Crystal  Symmetry  Case  Theory  Remark  Work function [eV]  experiment
BaIrCu(100) slab  C2/m  21.2 Å thick layer  rVV10  -  2.8  -
Hf2As  P-62m  (10-10) surface, 18.7 Å film  TASK  -  3.6  -
Ag2Sn  -  (100) thin film, approx. thickness 7 Å, In instead of the outermost Sn  N12  doubtful  3.7  -
TaW2SnS8  -  point defect Cl_S (next to 3 W) in a sheet, site fraction 1/32  GAM  doubtful  5.7  -
ZrTa4C5(110) slab  I4/mmm  9.0 Å thick layer  optPBE-vdW  -  3.6  Ta0.8Zr0.2C (alloy): work function 4.01 eV (polycrystal, 1800 K, effective work function for A = 120 A/cm2/K2, vacuum hot-pressed, thermionic emission)
GdCo2B2  -  (101) thin film, ≈10-Å-thick layer  BEEF-vdW  -  4.9  -
PdIn(001) slab  P213  7.8 Å thick layer  hybrid DFT (HSE06)  -  4.4  -
NiSb2  Pa-3  (001) surface, 9.3 Å film  DFT (r2SCAN)  -  4.3  -